r2SCAN on HSE06 geometries gives Si_{Hf} in monoclinic HfO₂ (P2₁/c) (charge -1, spin 1/2, about C1 symmetry, nucleus: O with 3 Hf at 2.07 to 2.13 Å, 2.76 Å from the atom with the most spin) (remark: in a test radical the isotropic part was over 25% off the all-electron value) an isotropic ¹⁷O HFCC of -48.8 MHz and a uniaxial hyperfine constant b of the oxygen-17 nucleus (A∥ = a + 2b) of -4.72 MHz.
HSE06 predicts that Liᵢ in low quartz (SiO₂) (charge 0, spin 1/2, about C1 symmetry, nucleus: O with 2 Si at 1.61 to 1.75 Å and 1 Li at 1.86 Å, 1.75 Å from the atom with the most spin) (remark: this charge is never the stable one; its structure isn't quite that of the measured centre) has an isotropic ¹⁷O HFCC of -11.7 MHz, a uniaxial hyperfine constant b of the oxygen-17 nucleus (A∥ = a + 2b) of -1.01 MHz, an eQV_zz/h at the ¹⁷O nucleus of -5.22 MHz, a η_EFG of 0.08, a local spin population from Voronoi analysis of 0.007 electrons and a PAW-sphere s spin population of the atom of 0.001 electrons.
HSE06 gives Fe_{Al} in corundum (Al₂O₃) (charge +1, spin 1, about C1 symmetry, nucleus: O with 1 Fe at 1.87 Å and 3 Al at 1.88 to 2.03 Å, 1.87 Å from the atom with the most spin, the lower in isotropic coupling's size of 2 such) an isotropic ¹⁷O HFCC of -0.49 MHz, a uniaxial hyperfine constant b of the oxygen-17 nucleus (A∥ = a + 2b) of 4.75 MHz, an eQV_zz/h at the ¹⁷O nucleus of -5.10 MHz, a η_EFG of 0.74, a local spin population from Voronoi analysis of 0.001 electrons and a p-orbital spin population in the atom's PAW sphere of -0.005 electrons.
DD-PBE0 on HSE06 geometries gives V_{Hf}-V_{O} in ordered Hf₀.₅Zr₀.₅O₂ (Pc) (polar orthorhombic phase, Hf and Zr in alternate (001) planes, charge -1, spin 1/2, on the O site with 2 Hf and 1 Zr at a mean 2.11 Å, about C1 symmetry, nucleus: O with 2 Zr at 2.10 Å, 1 O at 2.22 Å and 1 Hf at 2.70 Å, with the most spin) (remark: this charge is never the stable one) an isotropic ¹⁷O HFCC of -38.4 MHz, a uniaxial hyperfine constant b of the oxygen-17 nucleus (A∥ = a + 2b) of -104 MHz, an eQV_zz/h at the ¹⁷O nucleus of -10.7 MHz and a local spin population from Voronoi analysis of 0.670 electrons.